At the HSE12s level, TiNi2Cu (100) [Pmmn] (6.3-Å-thick slab) (remark: doubtful: it includes the strain energy of another functional's geometry) shows an E_surf of 1.9 J/m².
According to LDA, BaCaZn (110) [P4/mmm] (5.5-Å-thick slab) has an E_surf of 0.7 J/m².
At the r2SCAN level, Mg4Pd5Au (110) [P4/mmm] (4.5-Å-thick slab) shows an E_surf of 1.1 J/m².
According to optPBE-vdW, LaCoZn (10-10) [P-62m] (18.2-Å-thick slab) (remark: doubtful: it includes the strain energy of another functional's geometry) has an E_surf of 1.2 J/m².
According to MACE-MPA-0 (machine-learned potential), Sc5CoNi4 (110) [P4/mmm] (8.8-Å-thick slab) has an E_surf of 1.2 J/m².
At the LDA level, ZrNiCuSi2 (100) [I-4m2] (5.6-Å-thick slab) (remark: doubtful: it includes the strain energy of another functional's geometry) shows an E_surf of 2.5 J/m².
According to PBEsol, the (10-11) surface of Co2CuSn4 [R-3m] (3.5 Å film) has an E_surf of 1.0 J/m².
At the HISS level, Sr2Pt2Al3 (001) [C2/m] (6.5-Å-thick slab) (remark: doubtful: it includes the strain energy of another functional's geometry) shows an E_surf of 1.2 J/m².
According to r2SCAN, Sr2MgSb2 (100) [Cmc21] (9.5-Å-thick slab) has an E_surf of 0.8 J/m².
At the PBEsol level, MgHf2Ir3 (110) [P4/mmm] (6.7-Å-thick slab) shows an E_surf of 2.0 J/m².
According to HSE06, CsTlF2 (001) [C2/m] (10.8-Å-thick slab) has an E_surf of 0.1 J/m².
At the SevenNet-0 (machine-learned potential) level, the (110) surface of Pd4NiAl5 [P4/mmm] (6.3 Å film) shows an E_surf of 1.1 J/m².
According to SOGGA, Heusler TiPd2Al (110) [Fm-3m] (10.9-Å-thick slab) (remark: doubtful: it includes the strain energy of another functional's geometry) has an E_surf of 1.8 J/m².
According to r2SCAN+D3(BJ), orthorhombic IrSi (110) (8.4-Å-thick slab) (remark: doubtful: it includes the strain energy of another functional's geometry) has an E_surf of 2.7 J/m².
At the r2SCAN+D4 level, the (001) surface of Ag2Cu7 [Immm] (12.5 Å film) shows an E_surf of 1.3 J/m².
According to HSEsol+SOC, In3Al2As4Sb (010) [Imm2] (6.4-Å-thick slab) (remark: doubtful: it includes the strain energy of another functional's geometry) has an E_surf of 0.7 J/m².
According to PBEsol, SrSnS3 (11-20) [R-3] (10.2-Å-thick slab) has an E_surf of 0.4 J/m².
According to MACE-MPA-0 (machine-learned potential), RbMnSe2 (100) [I-4m2] (5.9-Å-thick slab) has an E_surf of 0.4 J/m².
According to CHGNet 0.3.0 (machine-learned potential), Zr3ZnN (110) [Cmcm] (6.4-Å-thick slab) has an E_surf of 1.2 J/m².
According to PBEsol, IrCo (001) [I41/amd] (7.4-Å-thick slab) has an E_surf of 3.4 J/m².
According to HSE06, MoRu6 (100) [C2/m] (8.4-Å-thick slab) (remark: doubtful: it includes the strain energy of another functional's geometry) has an E_surf of 3.1 J/m².
At the r2SCAN+D3(BJ)-ATM level, ScPdIn2 (001) [Cmcm] (3.6-Å-thick slab) (remark: doubtful: it includes the strain energy of another functional's geometry) shows an E_surf of 1.5 J/m².
At the SevenNet-0+D3(BJ) (machine-learned potential) level, CuBO2 (110) [I-42d] (6.1-Å-thick slab) shows an E_surf of 0.7 J/m².
According to HISS, MgPt8 (110) [I4/mmm] (5.9-Å-thick slab) (remark: doubtful: it includes the strain energy of another functional's geometry) has an E_surf of 2.1 J/m².